First-principles data

We ran r2SCAN on W2CoNi4Cu [P4/mmm, tetragonal] and found that its density of states within about 0.2 eV of the Fermi energy is 1.820 states/eV per atom.
When Sc4S2TeSeCl4 [Cm, monoclinic] is calculated with rev-vdW-DF2, the formation energy is -1.95 eV per atom.
We ran PET-OMAD-S (machine-learned potential) on In2Ga2STe5 [Cm, monoclinic] (+3% equibiaxial strain in (100)) and found that its mean atomic volume is 32.6 Å³ per atom.
We ran r2SCAN on In5BiSe4 [Immm, orthorhombic] and found that its calculated Eg is 0.00 eV.
When BaYMn4P4 [P4/mmm] (at 4.5 GPa) is calculated with PBEsol+SOC, the density of states within about 0.2 eV of the Fermi energy is 0.735 states/eV per atom, the largest on-site spin moment is 1.320 Bohr magnetons and the maximum on-site orbital magnetic moment (absolute value) is 0.014 Bohr magnetons.
When Ta5WRu4 [P4/mmm, tetragonal] is calculated with r2SCAN, the mean atomic volume is 15.9 Å³ per atom.
We ran r2SCAN on NiCu3Ru5 [Imm2, orthorhombic] (-0.5% equibiaxial strain in (001)) and found that its calculated Eg is 0.00 eV.
When CaLaIrAu [Amm2, orthorhombic] (at the lattice parameters of CaLaIrNi) is calculated with PBEsol, the density of states within about 0.2 eV of the Fermi energy is 0.539 states/eV per atom and the average Fermi velocity is 4.354 10⁵ m/s.
When Rh2CoPb [I4/mmm, tetragonal] is calculated with AM05 (remark: doubtful: it includes the strain energy of another functional's geometry), the formation energy is 0.13 eV per atom.
When NaHg2GaS4 [I-42m, tetragonal] is calculated with LDA, the directionally averaged hole effective mass (harmonic mean) is 0.323 m_e.
We ran PET-MAD-S 1.6 (machine-learned potential) on BaZnGa2Ge [I-4m2, tetragonal] and found that its formation energy is -0.43 eV per atom.
We ran HSE06+D3 on CH4 [I-43m, cubic] (at p = 1 GPa) (remark: doubtful: two programs disagree under rVV10) and found that its mean atomic volume is 8.0 Å³ per atom.
We ran SCAN on Cs3ReH6 [Fm-3m, cubic] and found that its net spin moment is 0.20 Bohr magnetons per atom.
We ran GLLB-SC on BaPbSn2O6 [Amm2] (+1% biaxial strain in the (001) plane) and found that its directionally averaged hole effective mass (harmonic mean) is 1.484 m_e.
When SnPt2S4Se2 [P3m1, trigonal] is calculated with MS-PBEl (remark: doubtful: it includes the strain energy of another functional's geometry), the formation energy is -0.28 eV per atom.
We ran PBEsol on Pb4Zn2S3Se3 [C2/m, monoclinic] and found that its formation energy is -0.47 eV per atom.